{"formula": "VSbO5", "sg": "P21", "xc": "r2SCAN+U+rVV10", "volume [Å³/atom]": 14.7}
{"formula": "hexagonal Zr2MoAl3", "sg": "P63/mmc, hexagonal", "xc": "r2SCAN", "shear modulus [GPa]": 81, "Young's modulus [GPa]": 203}
{"formula": "orthorhombic ordered Ba0.5Sr0.5Sc3TiOs3Sb", "sg": "Pmm2, orthorhombic", "xc": "r2SCAN", "formation energy [eV/atom]": -0.71}
{"formula": "Rb4Nb4SbO6(B2O5)3(BO3)", "sg": "P1", "xc": "derived from HSE06, and from the study of self-trapping (r2SCAN, with the carrier's self-interaction removed)", "theoretical band gap less the depth of the self-trapped hole's level [eV]": 2.15}
{"formula": "Ca2MgHg3O6", "sg": "P63/mcm", "xc": "r2SCAN", "density [g/cm³]": 6.99, "energy above competing phases [meV/atom]": 16, "cohesive energy [eV/atom]": 3.85}
{"formula": "rhombohedral Sc2Ta3Hg2C4", "sg": "R-3m, rhombohedral", "xc": "r2SCAN", "density [g/cm³]": 11.53, "energy above competing phases [meV/atom]": 12, "cohesive energy [eV/atom]": 6.43, "states at Fermi level [per eV per atom]": 0.50}
{"formula": "orthorhombic Ir6ZnAl5", "sg": "Immm, orthorhombic", "xc": "r2SCAN", "density [g/cm³]": 13.98, "energy above competing phases [meV/atom]": -9, "cohesive energy [eV/atom]": 6.13, "states at Fermi level [per eV per atom]": 0.11}
{"formula": "Co2NbAl", "sg": "Cmcm", "xc": "r2SCAN", "formation energy [eV/atom]": -0.35}
{"formula": "rhombohedral MgIn2Te4", "sg": "R-3m, rhombohedral", "xc": "HSE06+D3", "theoretical band gap [eV]": 1.10}
{"formula": "orthorhombic CuTiTaO5", "sg": "Pnma, orthorhombic", "xc": "r2SCAN", "volume [Å³/atom]": 14.3}
{"formula": "trigonal Mn2Ga2Se5", "sg": "P-3m1, trigonal", "xc": "r2SCAN+rVV10", "density [g/cm³]": 5.20, "energy above competing phases [meV/atom]": 20, "cohesive energy [eV/atom]": 3.73}
{"formula": "monoclinic SiSe2", "sg": "P21/c, monoclinic", "measured": "SiSe2 (phase not stated): band gap = 2.4 eV", "xc": "r2SCAN+D4", "theoretical band gap [eV]": 2.60}